Computed values

At the r2SCAN+U+rVV10 level, a Cr2XeF10(001) slab [P-1] (top layer F, then CrF, F, F, Xe and F) shows a local moment on the chromium atoms nearest the surface of 1.53 Bohr magnetons.

At the r2SCAN+rVV10 level, Na2PdCl6 [R-3] shows a NN Pd–Cl separation of 2.33 Å and a NN Na–Cl separation of 2.77 Å.